DFT results

Within HSE06, MoO4RbTl in P2_1/m is found to have a calculated min. direct gap of 4.42 eV, a calculated band-gap energy (incl. SOC) of 4.01 eV and a calculated E_g^dir (with SOC) of 4.20 eV. Cl7Cs3Pu2 in I4/mmm was studied in r²SCAN+rVV10, where its nearest-neighbour Pu–Cl distance equals 2.78 Å and its nearest-neighbour Cs–Cl distance equals 3.38 Å. Within r²SCAN, CuLaMgPd in R3m is found to have an average volume per atom of 21.5 Å³ per atom. Fe4Ni5Pt4 in I4/m was studied in r²SCAN, where its DOS at E_F equals 0.48 per eV per atom. Within r²SCAN, GeRuTi in Ima2 is found to have an avg. Bader charge (Ti) of 1.45 e, an avg. Bader charge (Ru) of -0.80 e and an avg. Bader charge (Ge) of -0.65 e. Al2MgZn in I-4m2 was studied in r²SCAN, where its Zn quadrupolar coupling magnitude equals 1.30 MHz and its highest zero-field quadrupole resonance frequency of the Zn nuclei equals 0.391 MHz. BrInS2Sn in P2_1/m was studied in r²SCAN+rVV10, where its avg. Bader charge (In) equals 1.41 e, its avg. Bader charge (Sn) equals 1.08 e, its avg. Bader charge (S) equals -0.96 e and its avg. Bader charge (Br) equals -0.57 e. Within r²SCAN, Pt8In2P in P4/mmm is found to have an intraband plasma frequency of 3.08 eV, a root-mean-square Fermi velocity of 3.57 ×10⁵ m/s, a λ × ρ_0 of 22.2 ×10⁻¹⁶ Ω m², a minimum plasma frequency of 2.43 eV, a maximum plasma frequency of 3.36 eV and a resistivity scaling figure of merit ρλ for the best axis of 19.3 ×10⁻¹⁶ Ω m². Within r²SCAN, Ru2Si in C2/m is found to have an elastic stiffness C46 of 6.3 GPa. Within r²SCAN, AuNiZr in I4mm is found to have a Bader volume averaged over Zr sites of 13.0 Å^3, a Bader volume averaged over Ni sites of 15.0 Å^3 and a Bader volume averaged over Au sites of 21.6 Å^3. Within r²SCAN, Fe3NiPd12 in P4/mmm is found to have a DOS at E_F of 0.68 per eV per atom. Hf4Ir5Zn in P4/mmm was studied in r²SCAN, where its avg. Bader charge (Hf) equals 1.81 e, its avg. Bader charge (Ir) equals -1.54 e and its avg. Bader charge (Zn) equals 0.45 e.